{"compound": "an adlayer of NiCp on Ni/Si-terminated NiSi(010) (axes b < a < c)", "system": "1.73 nm² cell", "method": "rev-vdW-DF2", "remark": "a forced packing, past saturation", "work function Φ at 4.6 nm⁻² [eV]": 4.45, "mean Bader charge per adsorbate at 4.6 per nm² [e]": -0.47, "work function Φ at 5.2 nm⁻² [eV]": 4.61, "mean Bader charge per adsorbate at 5.2 per nm² [e]": -0.27}